{"formula": "ordered In₀.₅Al₀.₅Bi", "sg": "I4̄2d", "case": "Zn dopant on an In site, site fraction 1/8", "xc": "r²SCAN", "unit-cell parameter a [Å]": 6.518, "unit-cell parameter c [Å]": 13.08, "average distance from the dopant site to its 4 nearest neighbors [Å]": 2.735, "relative variation of the volume per atom [%]": -1.448}
{"formula": "Sn₃Zr₅P", "sg": "P6₃/mcm", "case": "Bi dopant on a P site, site fraction 1/4", "xc": "r²SCAN", "unit-cell parameter a [Å]": 8.657, "unit-cell parameter c [Å]": 5.988, "average distance from the dopant site to its 6 nearest neighbors [Å]": 2.850, "relative variation of the volume per atom [%]": 1.939}
{"formula": "Cu2FeGeSe4", "sg": "Fmm2", "case": "Zn substituting for Cu, 1 in 8", "xc": "GGA-PBEsol", "unit-cell parameter a [Å]": 7.844, "cell parameter along the b axis [Å]": 7.860, "unit-cell parameter c [Å]": 11.01, "average distance from the dopant site to its 4 nearest neighbors [Å]": 2.438, "relative variation of the volume per atom [%]": 1.175}
{"formula": "TiV3In2C2", "sg": "P3m1", "xc": "r²SCAN", "unit-cell parameter a [Å]": 3.026, "unit-cell parameter c [Å]": 13.74}
{"formula": "trigonal selenium", "case": "Al on a lattice site, 11.1% Al substitution", "xc": "r2SCAN+D3(BJ)", "unit-cell parameter a [Å]": 3.777, "unit-cell parameter c [Å]": 5.597, "average distance from the dopant site to its 2 nearest neighbors [Å]": 2.537, "relative variation of the volume per atom [%]": -16.25}
{"formula": "Cd₃BeO₄", "sg": "Pmn2₁", "case": "In dopant on a Cd site (site 2 of 2), site fraction 1/12", "xc": "r²SCAN", "unit-cell parameter a [Å]": 6.711, "cell parameter along the b axis [Å]": 5.814, "unit-cell parameter c [Å]": 5.413, "average distance from the dopant site to its 4 nearest neighbors [Å]": 2.087, "relative variation of the volume per atom [%]": 0.192}
{"formula": "SnGa₂In₂Ag₇", "sg": "Cmmm", "xc": "r²SCAN", "unit-cell parameter a [Å]": 5.791, "cell parameter along the b axis [Å]": 6.232, "unit-cell parameter c [Å]": 12.93}
{"formula": "Sn₂Ni₂ScLa", "sg": "P3̄m1", "case": "As dopant on a Sn site, 12.5% As substitution", "xc": "r²SCAN", "unit-cell parameter a [Å]": 4.405, "unit-cell parameter c [Å]": 7.333, "average distance from the dopant site to its 10 nearest neighbors [Å]": 2.844, "relative variation of the volume per atom [%]": -1.940}
{"formula": "Cu₅PtSc₆", "sg": "Cmmm", "xc": "r²SCAN", "unit-cell parameter a [Å]": 4.578, "cell parameter along the b axis [Å]": 13.78, "unit-cell parameter c [Å]": 6.494}
{"formula": "SnGaAg₁₄", "sg": "Amm2", "xc": "r²SCAN", "unit-cell parameter a [Å]": 9.437, "cell parameter along the b axis [Å]": 5.852, "unit-cell parameter c [Å]": 10.22}
{"formula": "rhombohedral bismuth selenide", "sg": "R3̄m", "case": "Sc dopant on a Bi site, 7.14% Sc substitution", "xc": "r2SCAN+rVV10", "unit-cell parameter a [Å]": 4.125, "unit-cell parameter c [Å]": 29.28, "average distance from the dopant site to its 6 nearest neighbors [Å]": 2.757, "relative variation of the volume per atom [%]": -0.887}
{"formula": "AlNi₄", "sg": "C2/m", "xc": "r²SCAN", "unit-cell parameter a [Å]": 7.812, "cell parameter along the b axis [Å]": 3.557, "unit-cell parameter c [Å]": 5.524}